Calculated properties

We ran hybrid DFT (HSE06) on the Na_{Zn}–V_{Zn} center in cubic ZnS (in its lowest form at each charge) (remark: the pair may not be bound; an unsure charge correction; not checked against measurements) and found that its pressure coefficient of the transition level's height above the valence band (-1/-3) is 6 meV/GPa and its pressure coefficient of the transition level's depth below the conduction band (-1/-3) is 57 meV/GPa.
When the Hf_{Ge}–V_{Ge} center in α-quartz GeO2 (space group P3121) (in its lowest form at each charge) is calculated with DD-r2SCAN (remark: depends on the cell's size; not checked against measurements), the pressure coefficient of the transition level's height above the valence band (0/-1) is 131 meV/GPa and the pressure coefficient of the transition level's depth below the conduction band (0/-1) is -84 meV/GPa.